Simulation summary

According to r²SCAN, B20 iron monosilicide has a computed band gap of 0.32 eV. Experiment gives it a band gap of 0.06 eV (ε, B20). At the PET-OMat-S+D3(BJ) (machine-learned potential) level, In3GaSe2S2 (R3m) (+1.5% uniaxial strain along [11-20]) shows a volume of 26.6 Å^3/atom.